Crystal & System & Theory & Remark & Result \\
\hline
dissociation of adsorbed IrCl(CO)$_{3}$ into adsorbed Ir(CO)$_{3}$ and Cl on Si-precovered Ir(111) (7.8 Si atoms per nm²) & simulation cell of 1.03 nm² in the surface plane & r2SCAN+rVV10//rev-vdW-DF2 & the same calculation in rev-vdW-DF2 missed its lab check on clean surfaces' barriers; the surface itself rearranges & TS energy vs. gas-phase reactant -3.20 eV; change in transition-state energy from the clean surface, with both energies relative to the gas 0.56 eV \\
the reaction HCOOH* → HCOO* + H* on Mo(321) precovered with 3.6 N(CH3)2 per nm² & 1.11 nm² cell & r2SCAN+rVV10//rev-vdW-DF2 & the same calculation in rev-vdW-DF2 missed its lab check on clean surfaces' barriers; any barrier to entering the layer is left out & TS energy vs. gas-phase reactant -1.29 eV \\
dissociation of adsorbed SiH$_{3}$N(CH$_{3}$)$_{2}$ into adsorbed N(CH$_{3}$)$_{2}$ and SiH$_{3}$ on the Si-terminated (112) surface of tetragonal MoSi$_{2}$ carrying 19.4 Mo atoms per nm² & simulation cell of 1.24 nm² in the surface plane & r2SCAN+rVV10//rev-vdW-DF2 & the same calculation in rev-vdW-DF2 missed its lab check on clean surfaces' barriers; the barrier may be too high, as the path starts above the reactants' lowest state; the surface itself rearranges; the layer rearranges into a higher form than its reference, and a lower one may exist & TS energy vs. gas-phase reactant -2.69 eV \\
SiF$_{3}$I* → SiF$_{3}$* + I* on the Si-terminated Mo$_{5}$Si$_{3}$(110) surface & - & RPBE//rev-vdW-DF2 & - & TS energy vs. gas-phase reactant 0.75 eV \\
bond cleavage in WCl$_{6}$* forming WCl$_{5}$* + Cl* on Si-terminated tetragonal WSi$_{2}$(112) after preadsorption of 6.4 Cl atoms nm⁻² & simulation cell of 1.24 nm² in the surface plane & RPBE//rev-vdW-DF2 & the layer has a lower arrangement that the search missed; the barrier may be too high, as the path starts above the reactants' lowest state; the surface itself rearranges; the layer rearranges into a higher form than its reference, and a lower one may exist; may include a further rebuilding of the surface; any barrier to entering the layer is left out & TS energy vs. gas-phase reactant 1.39 eV \\
the reaction Ru(dmbd)(CO)3* → Ru(CO)3* + dmbd* on Al-terminated RuAl(100) precovered with 1.2 dmbd per nm² & 1.61 nm² cell, dmbd: 2,3-dimethylbutadiene & RPBE//rev-vdW-DF2 & any barrier to entering the layer is left out & TS energy vs. gas-phase reactant 0.85 eV \\
RhCl(CO)$_{2}$* dissociation into RhCl(CO)* and CO* on Rh(211) with 7.5 preadsorbed CH$_{3}$ per nm² & simulation cell of 1.07 nm² in the surface plane & RPBE//rev-vdW-DF2 & the layer rearranges into a higher form than its reference, and a lower one may exist & TS energy vs. gas-phase reactant 1.47 eV; change in transition-state energy from the clean surface, with both energies relative to the gas 4.09 eV \\
reaction AlI3* → AlI2* + I* on Al-terminated θ-CuAl2(001) precovered with 2.2 acac per nm² & 1.83 nm² cell, acac: acetylacetonate & RPBE//rev-vdW-DF2 & the layer has a lower arrangement that the search missed; the surface itself rearranges; the layer rearranges into a higher form than its reference, and a lower one may exist; the top lies below the separated reactants or products & TS energy vs. gas-phase reactant 0.56 eV \\
the reaction CH3CH(CH3)OH* → CH3CH(CH2)OH* + H* on Ru(0001) precovered with 11.8 F per nm² & 1.02 nm² cell & r2SCAN+rVV10//rev-vdW-DF2 & the same calculation in rev-vdW-DF2 missed its lab check on clean surfaces' barriers; the barrier may be too high, as the path starts above the reactants' lowest state; any barrier to entering the layer is left out & TS energy vs. gas-phase reactant -0.29 eV \\
the reaction Co(tmeda)Cl2* → CoCl2* + tmeda* on Si-terminated CoSi2(111) precovered with 8.1 H per nm² & 1.49 nm² cell, tmeda: tetramethylethylenediamine & r2SCAN+rVV10//rev-vdW-DF2 & the same calculation in rev-vdW-DF2 missed its lab check on clean surfaces' barriers; the layer has a lower arrangement that the search missed & TS energy vs. gas-phase reactant -1.32 eV \\
IrCl(CO)$_{3}$* ⟶ Ir(CO)$_{3}$* + Cl* on a 19.1 nm⁻² Ir-precovered, Si-terminated IrSi(011) surface (b < a < c) & simulation cell of 1.57 nm² in the surface plane & r2SCAN+rVV10//rev-vdW-DF2 & the same calculation in rev-vdW-DF2 missed its lab check on clean surfaces' barriers; the top lies below the separated reactants or products & TS energy vs. gas-phase reactant -3.91 eV \\
reaction Co(tmeda)Cl2* → CoCl2* + tmeda* on Co/Si-terminated CoSi(100) precovered with 6.4 Cl per nm² & 1.56 nm² cell, tmeda: tetramethylethylenediamine & rev-vdW-DF2 & this method missed its lab check on clean surfaces' barriers; the barrier may be far too high, as the path may not begin at the reactant's lowest pose; any barrier to entering the layer is left out; only an estimate, as no saddle converged & TS energy vs. gas-phase reactant -0.54 eV \\